DFT results

formula, symmetry, functional, result
SnGaSb, "P6₃/mmc, #194", r²SCAN+rVV10, heat of formation -0.1 eV atom⁻¹
Sc₃Li₂AsS₄, "R-3m, #166", DFT (r2SCAN), heat of formation -1.9 eV atom⁻¹
MoAl₂Te₄, "Cmcm, #63", r²SCAN+rVV10, ρ_calc 4.42 g cm⁻³; formation energy with respect to competing phases 65 meV atom⁻¹; E_coh per atom 3.75 eV atom⁻¹; total density of states (TDOS) at EF 0.20 per eV per atom
Ir₂TiO₇, "P2, #3", r²SCAN+rVV10, heat of formation -1.6 eV atom⁻¹